Task: estimate the r²SCAN on r²SCAN+rVV10 geometries result for a surface W atom (bonded to 10 W, and to Cl and P of the adsorbate; 0.1 Å above the adsorbate-free surface's top heavy atom) beside reacted PCl3 (split into P (on W) and 3 × Cl (on W)) on clean W(110) (at a coverage of 0.88/nm²) (remark: other products may be lower).
Answer: Bader atomic charge q(W) in the electronic ground state 0.29 e and Bader charge of W with the core hole (hole charge included) -0.26 e